Computed values

* Ge1−xSnx (x = 0.125)/Si0.71875Ge0.1875Sn0.09375 heterojunction, coherently strained to (001)-oriented Ge0.9Sn0.1: HSE06 + SOC conduction band discontinuity ΔEc (positive if higher in Si0.71875Ge0.1875Sn0.09375) -0.275 eV, valence band discontinuity ΔEv (positive if higher in Ge0.875Sn0.125) 0.386 eV, computed bandgap of Ge0.875Sn0.125 0.280 eV
* MgSe/MgS heterojunction, coherently strained to (001)-oriented Zn0.5Mg0.5Se: HSE06 + SOC conduction band discontinuity ΔEc (positive if higher in MgS) 0.130 eV, valence band discontinuity ΔEv (positive if higher in MgSe) 0.689 eV, computed bandgap of MgSe 3.54 eV, computed bandgap of MgS 4.36 eV
* GaAs/In0.125Al0.25Ga0.625As0.3125P0.6875 heterojunction, coherently strained to (001)-oriented GaAs: HSE06 + SOC conduction band discontinuity ΔEc (positive if higher in In0.125Al0.25Ga0.625As0.3125P0.6875) 0.227 eV, valence band discontinuity ΔEv (positive if higher in GaAs) 0.372 eV, computed bandgap of GaAs 1.30 eV, computed bandgap of In0.125Al0.25Ga0.625As0.3125P0.6875 1.90 eV
* Ge/Si1−xGex (x = 0.125) heterojunction, coherently strained to (001)-oriented Si: HSE06 + SOC conduction band discontinuity ΔEc (positive if higher in Si0.875Ge0.125) -0.361 eV, valence band discontinuity ΔEv (positive if higher in Ge) 0.928 eV, computed bandgap of Ge 0.455 eV, computed bandgap of Si0.875Ge0.125 1.02 eV
* GaAs1−xPx (x = 0.125)/AlAs1−xPx (x = 0.9375) heterojunction, coherently strained to (001)-oriented GaAs: HSE06 + SOC conduction band discontinuity ΔEc (positive if higher in AlAs0.0625P0.9375) -0.377 eV, valence band discontinuity ΔEv (positive if higher in GaAs0.875P0.125) 0.847 eV, computed bandgap of GaAs0.875P0.125 1.40 eV, computed bandgap of AlAs0.0625P0.9375 1.87 eV
* AlAs1−xSbx (x = 0.5)/GaAs1−xSbx (x = 0.4375) heterojunction, coherently strained to (001)-oriented InP: HSE06 + SOC conduction band discontinuity ΔEc (positive if higher in GaAs0.5625Sb0.4375) -0.446 eV, valence band discontinuity ΔEv (positive if higher in AlAs0.5Sb0.5) -0.430 eV, computed bandgap of AlAs0.5Sb0.5 1.57 eV, computed bandgap of GaAs0.5625Sb0.4375 0.690 eV
* ZnxCd1−xS (x = 0.375)/ZnSe heterojunction, coherently strained to (001)-oriented GaAs: HSE06 + SOC conduction band discontinuity ΔEc (positive if higher in ZnSe) 0.509 eV, valence band discontinuity ΔEv (positive if higher in Zn0.375Cd0.625S) -0.621 eV, computed bandgap of Zn0.375Cd0.625S 2.43 eV, computed bandgap of ZnSe 2.32 eV
* In0.875Al0.125As/In0.4375Al0.1875Ga0.375As on In0.75Al0.25As(001): HSE06 + SOC conduction band discontinuity ΔEc (positive if higher in In0.4375Al0.1875Ga0.375As) 0.153 eV, valence band discontinuity ΔEv (positive if higher in In0.875Al0.125As) -0.0154 eV, computed bandgap of In0.875Al0.125As 0.581 eV, computed bandgap of In0.4375Al0.1875Ga0.375As 0.719 eV